Formula & Symmetry & System & Theory & Remark & Defect formation energy [eV] \\
\hline
Sn$_{3}$SSe$_{2}$ & P$\bar{3}$m1, trigonal & neutral Sn-on-S antisite, 24 atoms per supercell, pure elements as reference & DFT (PBEsol) & doubtful & 1.9 \\
TiNbRu$_{4}$Al$_{2}$ & R$\bar{3}$m, rhombohedral & neutral Ti-on-Nb antisite, 32 atoms per supercell, pure elements as reference & DFT-LDA & doubtful: it includes the strain energy of another functional's geometry & -0.3 \\
NbMoS$_{4}$ & Pmma, orthorhombic & neutral vacancy on the Nb sublattice, 24 atoms per supercell, pure elements as reference & optB88-vdW & doubtful: it includes the strain energy of another functional's geometry & 6.2 \\
TaNbCN & R3m, rhombohedral & neutral vacancy on the C sublattice, 28 atoms per supercell, pure elements as reference & DFT (PBEsol) & - & 1.0 \\